compound; space group; theory; bulk modulus K [GPa]
Cd2Ge2AsP3; C2; PBEsol; 70
Sn3Se4; C2/m, no. 12; PET-OMAD-S (machine-learned potential); 40
Au2AgZn; P4/mmm, no. 123; HSE03; 117
Si3Ge2Sn; P3m1, no. 156; PET-OMat-S (machine-learned potential); 62
ZrTiSi; P4/nmm, no. 129; PET-MAD-S 1.6 (machine-learned potential); 112
Ti4WCo3; P4/mmm, no. 123; PET-OMat-S (machine-learned potential); 163
MgInAlSe4; I-4; PBEsol; 31
YNbN2; P6_3/mmc, no. 194; PBEsol; 253
Ba2AuO3; Immm, no. 71; PBEsol; 87
Al4SnSb; P4/mmm; PBEsol; 59
PdCu2Sn4; R-3m, no. 166; SevenNet-0 (machine-learned potential); 71
ScSbSe; P4/nmm, no. 129; HSE06; 61
Co2Al2Ge; P-3m1, no. 164; HISS; 183
BeGePAs; I212121; PET-OMat-S (machine-learned potential); 75
AgIn5S8; P-42m, no. 111; PET-MAD-S 1.6 (machine-learned potential); 32
Y2SbO2; I4/mmm; MACE-MPA-0 (machine-learned potential); 89
Ta2W2Mo; I4mm, no. 107; EAM (force field); 244
Cs2TaOF5; I4mm; MACE-MPA-0 (machine-learned potential); 12
TaW3Mo2; Cmm2, no. 35; PBEsol; 290
InGaO3 II; -; LDA; 204
Sc4BiAs2Te; Cmmm, no. 65; PET-MAD-S 1.6 (machine-learned potential); 71
BaHfSbP; Cm, no. 8; SevenNet-l3i5 (machine-learned potential); 55
Sr2RuRhGe2; P-4m2, no. 115; PBEsol; 47
AgHgInSe3; Cm, no. 8; PET-OMat-S (machine-learned potential); 43